Simulation summary

1. F incorporated interstitially just under the mixed Al–Co termination of CoAl(110), weakest-bound F at 4.4 atoms/nm² (3/cell), most stable subsurface site at depth ≤ 2.15 Å, others still adsorbed: rev-vdW-DF2 greatest distance moved by a host atom under the combined influence of the cell's F atoms 0.55 Å, total host strain energy E_strain from all F atoms in the cell 1.80 eV
2. subsurface interstitial H under the ferromagnetic Co(0001) surface, the most weakly bound atom of an adsorbed layer of 14.7 H atoms/nm² (7 per cell), with the others left on the surface, most stable site up to 2.15 Å deep: rev-vdW-DF2 greatest distance moved by a host atom under the combined influence of the cell's H atoms 0.09 Å, total host strain energy E_strain from all H atoms in the cell 0.16 eV